Compound	Space group	System	Functional	Remark	Ballistic conductance ratio G/G_clean (same crystallographic direction)
molybdenum silicide MoSi2	I4/mmm	freestanding 0.78 nm thick membrane with (001) surface orientation, made, 6 atomic layers, Si termination top and bottom, bulk-truncated d12(Si–Mo) = 1.29 Å, ordered N adatoms (9.7 nm⁻²) on the top face only, 300 K, I ∥ [010]	PBEsol on rescaled r2SCAN geometries	not checked against measurements; for the clean film: very sensitive to the Fermi level	1.30
Ir	Fm-3m	freestanding 1.11 nm thick membrane with (111) surface orientation, made, 5 atomic layers thick, top surface covered by an ordered nitrogen overlayer at 7.8 atoms nm⁻², T = 300 K, current ∥ [1-21]	r2SCAN	not checked against measurements; the adsorbed layer is unstable against desorbing as molecules; for the clean film: its moments are unsure	0.866
molybdenum phosphide MoP	P-6m2	freestanding 0.8 nm thick membrane with (0001) surface orientation, made, thickness 5 atomic layers, two Mo-terminated surfaces, plus an ordered top-side O adlayer, areal density 5.5 at./nm², T = 300 K, I ∥ [11-20]	r2SCAN	not checked against measurements; for the clean film: magnetic here, unlike the bulk, perhaps spuriously; for the clean film: functionals differ widely on its moments	0.824
Al3Sc intermetallic	Pm-3m	freestanding 0.71 nm thick membrane with (111) surface orientation, made, 3 atomic layers thick, top surface covered by an ordered nitrogen overlayer at 3.5 atoms nm⁻², T = 300 K, current ∥ [10-1]	r2SCAN	not checked against measurements; for the clean film: very sensitive to the Fermi level	1.29
NiSi	Pnma	free-standing 0.84 nm thick (001) film, 12 atomic layers, both faces Si-terminated and cut 0.59 Å above the next Ni layer, with 5.9 O atoms/nm² adsorbed in an ordered layer on the top face, 300 K, current along [100]	PBEsol on rescaled r2SCAN geometries	not checked against measurements; for the clean film: a slightly lower magnetic state may exist	0.886
nickel silicide NiSi2	Fm-3m	freestanding 0.62 nm thick membrane with (111) surface orientation, made, 6 atomic layers, Si termination top and bottom, bulk-truncated d12(Si–Ni) = 0.78 Å, ordered H adatoms (8 nm⁻²) on the top face only, 300 K, I ∥ [1-21]	RPBE on rescaled r2SCAN geometries	not checked against measurements; for the clean film: a slightly lower magnetic state may exist	0.824
NiAl intermetallic	Pm-3m	freestanding 0.72 nm thick membrane with (100) surface orientation, made, thickness 5 atomic layers, two Al-terminated surfaces, plus an ordered top-side Cl adlayer, areal density 6.1 at./nm², T = 300 K, I ∥ [011]	RPBE on rescaled r2SCAN geometries	not checked against measurements; for the clean film: a slightly lower magnetic state may exist	0.659
TiSi2	Fddd	free-standing 1.07 nm thick (001) film, with a the shortest axis and c the longest, 5 atomic layers, with 5.1 F atoms/nm² adsorbed in an ordered layer on the top face, 300 K, current along [1-10]	r2SCAN	not checked against measurements; for the clean film: magnetic here, unlike the bulk, perhaps spuriously; for the clean film: functionals differ widely on its moments	0.919
niobium arsenide NbAs	I41md	freestanding 1.18 nm thick membrane with (001) surface orientation, made, thickness: 8 atomic layers, termination: asymmetric (Nb on top), top-side adsorbate: ordered O at 8.3 atoms/nm², temperature: 300 K, transport axis: in-plane <100> with the higher conductance	r2SCAN	not checked against measurements; for the clean film: magnetic here, unlike the bulk, perhaps spuriously	1.22
Mo	Im-3m	freestanding 1.1 nm thick membrane with (100) surface orientation, made, 7 atomic layers thick, top surface covered by an ordered chlorine overlayer at 10.1 atoms nm⁻², T = 300 K, current ∥ [011]	r2SCAN	not checked against measurements; its moments are unsure; the adsorbed atoms are so close that they probably repel and overlap; a lower magnetic state may have been missed; for the clean film: magnetic here, unlike the bulk, perhaps spuriously; for the clean film: functionals differ widely on its moments	0.904
tantalum nitride TaN	P-6m2	freestanding 0.72 nm thick membrane with (0001) surface orientation, made, thickness 5 atomic layers, two Ta-terminated surfaces, plus an ordered top-side Cl adlayer, areal density 6.7 at./nm², T = 300 K, I ∥ [11-20]	r2SCAN	not checked against measurements; a slightly lower magnetic state may exist; the adsorbed atoms are so close that they probably repel and overlap; for the clean film: magnetic here, unlike the bulk, perhaps spuriously; for the clean film: functionals differ widely on its moments; for the clean film: not relaxed again in its lowest spin state; for the clean film: another spin state competes	0.759
Rh	Fm-3m	freestanding 1.1 nm thick membrane with (111) surface orientation, made, 5 atomic layers thick, top surface covered by an ordered fluorine overlayer at 8 atoms nm⁻², T = 300 K, current ∥ [10-1]	r2SCAN	not checked against measurements; for the clean film: magnetic here, unlike the bulk, perhaps spuriously; for the clean film: functionals differ widely on its moments	0.844